First-principles data

Compound & System & Method & Remark & Bond length averaged over the stretching bonds [Å] \\
\hline
amorphous SiO$_{2}$ with 4.1 OH/nm² & band of the O-H stretch of hydrogen-bonded OH bonded to Si (the 2nd highest in wavenumber of 3 such; one mode per cell) at the reacting site after the step O-H* + SiMe3(NC4H8) → O-SiMe2(NC4H8)* + CH4, supercell cross-section 1.5 nm² & rev-vdW-DF2 & one small patch, and a learned potential made the glass; the product may have lower forms & 0.997 \\